According to ωB97M-V//r2SCAN+rVV10, the reaction Hf(hfac)* + F* + Hhfac(g) → Hf(hfac)2* + HF(g) at a top Hf atom (originally bonded to 5 F and 1 O) on amorphous HfO$_{2}$ (6.7 F nm⁻²) (cell area 1.19 nm²) (remark: not checked against measurements; a state may be metastable; crowded by its periodic images; one patch of a glass that a learned potential made; the surface is metastable, as it has a lower form) has a reaction energy of the ligand uptake step of -0.24 eV. According to rev-vdW-DF2//r2SCAN+rVV10, the reaction Al* + F* + SiH4(g) → AlH* + SiH3F(g) at the added Al atom (originally bonded to 5 F) on α-AlF3(01-12) with one added AlF3 unit (1.92 nm² cell) (remark: not checked against measurements) has a reaction energy of the ligand uptake step of 0.51 eV. According to rev-vdW-DF2//r2SCAN+rVV10, the reaction Al(acac)* + Hacac(g) → Al(acac)2* + H* (on O) at a top Al atom (originally bonded to 3 O) on bare amorphous Al2O3 (1.11 nm² cell) (remark: not checked against measurements; a state may be metastable; one patch of a glass that a learned potential made) has a reaction energy of the ligand uptake step of -1.64 eV. According to HSE06-D3(BJ)//r2SCAN+rVV10, the reaction Y(acac)* + F* + Sn(acac)2(g) → Y(acac)2* + SnF(acac)(g) at a top Y atom (originally bonded to 3 O and 3 F) on F-terminated bixbyite Y$_{2}$O$_{3}$(111) (3.1 F nm⁻²) (cell area 1.94 nm²) (remark: not checked against measurements; a state may be metastable) has a reaction energy of the ligand uptake step of -0.18 eV. According to RPBE//r2SCAN+rVV10, the reaction Zr(NMe2)3* + F* + Ga(NMe2)3(g) → Zr(NMe2)4* + GaF(NMe2)2(g) at a top Zr atom (originally bonded to already come out onto the surface, 6.4 Å from its site, and has 6 F) on fluorinated monoclinic ZrO2(-111), with 18.0 F per nm² (in a rebuilt form of the surface, 1.33 nm² cell) (remark: not checked against measurements; a state may be metastable; includes a rearrangement of the surface; the surface has many rebuilt forms, and lower ones may exist; the surface is metastable, as it has a lower form) has a reaction energy of the ligand uptake step of 1.90 eV. According to HSE06-D3(BJ)//r2SCAN+rVV10, the reaction Zn(hfac)* + F* + Hhfac(g) → Zn(hfac)2* + HF(g) at a top Zn atom (originally bonded to 4 F and 1 O) on surface-fluorinated wurtzite ZnO(10$\bar{1}$0), θ(F) = 11.9 nm⁻² (cell area 1.34 nm²) (remark: not checked against measurements; the surface is metastable, as it has a lower form) has a reaction energy of the ligand uptake step of -0.47 eV. According to RPBE//r2SCAN+rVV10, the reaction Al(NMe2)2* + F* + Ga(NMe2)3(g) → Al(NMe2)3* + GaF(NMe2)2(g) at a top Al atom (originally bonded to 4 F and 2 O) on AlOF in the amorphous phase (1.39 nm² supercell with the surface rebuilt) (remark: not checked against measurements; a state may be metastable; one site of one small amorphous model) has a reaction energy of the ligand uptake step of 3.28 eV. According to rev-vdW-DF2//r2SCAN+rVV10, the reaction Ni(NMe2)* + Cl* + HNMe2(g) → Ni(NMe2)2* + HCl(g) at a top Ni atom (originally bonded to 5 Cl) on NiCl$_{2}$ (10$\bar{1}$4) (cell area 1.44 nm²) (remark: not checked against measurements; its electronic state is in doubt) has a reaction energy of the ligand uptake step of 0.64 eV. At the HSE06-D3(BJ)//r2SCAN+rVV10 level, the reaction Sc(NH3)* + NH3(g) → Sc(NH3)2* at a top Sc atom (originally bonded to 5 F) on fivefold site of ScF$_{3}$(100) (cell area 1.62 nm²) (remark: not checked against measurements; a state may be metastable) shows a reaction energy of the ligand uptake step of -0.48 eV. According to ωB97M-V//r2SCAN+rVV10, the reaction Sn(hfac)3* + F* + Hhfac(g) → Sn(hfac)4* + HF(g) at a top Sn atom (originally bonded to 5 O and 1 F) on fluorine-terminated rutile SnO$_{2}$(110) at 9.3 F nm⁻² (cell area 1.29 nm²) (remark: not checked against measurements; a state may be metastable; crowded by its periodic images; sensitive to the slab's thickness; the last uptake includes an O atom's return to its site) has a reaction energy of the ligand uptake step of 1.53 eV. According to ωB97M-V//r2SCAN+rVV10, the reaction Mg* + en(g) → Mg(en)* (en = ethylenediamine) at a top Mg atom (originally bonded to 5 Cl) on MgCl$_{2}$ (10$\bar{1}$4) (cell area 1.56 nm²) (remark: not checked against measurements) has a reaction energy of the ligand uptake step of -1.99 eV. At the HSE06-D3(BJ)//r2SCAN+rVV10 level, the reaction Zr* + F* + C2H6(g) → Zr(C2H5)* + HF(g) at the added Zr atom (originally bonded to 6 F) on β-ZrF$_{4}$(100) plus one ZrF$_{4}$ formula unit (cell area 1.54 nm²) (remark: not checked against measurements) shows a reaction energy of the ligand uptake step of 1.95 eV. At the ωB97M-V//r2SCAN+rVV10 level, the reaction Zn* + F* + H2(g) → ZnH* + HF(g) at a top Zn atom (originally bonded to 5 F) on ZnF$_{2}$ (110) (cell area 1.65 nm²) (remark: not checked against measurements; a state may be metastable) shows a reaction energy of the ligand uptake step of 1.33 eV. At the rev-vdW-DF2//r2SCAN+rVV10 level, the reaction In* + NH3(g) → In(NH3)* at a top In atom (originally bonded to 3 O and 3 F) on F-terminated bixbyite In$_{2}$O$_{3}$(111) (3.4 F nm⁻²) (cell area 1.78 nm²) (remark: not checked against measurements; a state may be metastable) shows a reaction energy of the ligand uptake step of -0.71 eV. At the r2SCAN+rVV10 level, the reaction Ga* + NMe3(g) → Ga(NMe3)* at a top Ga atom (originally bonded to 3 F and 2 O) on (010) surface of fluorinated β-Ga$_{2}$O$_{3}$, 11.6 F atoms/nm² (cell area 1.37 nm²) (remark: not checked against measurements; the surface is metastable, as it has a lower form) shows a reaction energy of the ligand uptake step of -1.92 eV. According to rev-vdW-DF2//r2SCAN+rVV10, the reaction Mo* + Hhfac(g) → Mo(hfac)* + 0.5 H2(g) at the added Mo atom (originally bonded to 4 Mo) on Mo(110) (one adatom) (cell area 1.75 nm²) (remark: not checked against measurements; a state may be metastable) has a reaction energy of the ligand uptake step of -3.37 eV.